1. CsSnSb in P3m1, temperature: 600, bands: hse06, carriers: holes, doping: 19: strained cells' levels (r²SCAN, without spin-orbit coupling) hole deformation potential 0.8 eV
2. Ca<sub>2</sub>WO<sub>5</sub> in Pna2<sub>1</sub>: r²SCAN+U crystallographic density D<sub>x</sub> 5.62 g/cc, decomposition energy (negative if stable) 46 meV/atom
3. DyHfN<sub>2</sub>I in P3m1: r²SCAN mean atomic volume 19.2 Å³/atom
4. BeCd2ZnAs8 in P1: r²SCAN+rVV10 net magnetization 0.00 μ_B/atom